Simulation summary

[r2SCAN] Ti2CoGe2 (space group C2/m, No. 12): Im ε_inter at ħω = 0.5 eV = 50, Im ε_inter at ħω = 0.75 eV = 48, Im ε_inter at ħω = 1 eV = 32, Im ε_inter at ħω = 1.25 eV = 28, Im ε_inter at ħω = 1.5 eV = 26, Im ε_inter at ħω = 2 eV = 20